r2SCAN+rVV10 gives WF$_6$ adsorbed on a bare TiC(100) slab (coverage 0.82 per nm², intact) (remark: at best metastable, as a reacted form is lower in r2SCAN+rVV10) a shortest F-Ti bond length between adsorbate and surface of 2.06 Å, a shortest W-C bond length between adsorbate and surface of 2.03 Å and a largest change in tungsten-fluorine bond length on adsorption of 0.187 Å.